DFT results

compound & system & functional & remark & intensity-weighted harmonic frequency ΣI_iω_i/ΣI_i [1/cm] \\
\hline
NH$_{2}$/H-terminated Si(100)-(2×1) (one of each per dimer, all NH$_{2}$ on the same side of the dimer row) & band of the N-C stretch of CH2 bonded to C and N (mixed with the N-C stretch of CH3 bonded to N; the higher in wavenumber of 2 such; 3 modes per cell) at the reacting site after the step N-H* + Hf(NEtMe)4 → N-Hf(NEtMe)3* + HNEtMe, 1.2 nm² per periodic cell & PBEsol & the product may have lower forms & 1171 \\